When AgSbF4 in P4/mmm is calculated with HSE06+BSE, the binding energy of the lowest direct exciton is 0.929 eV.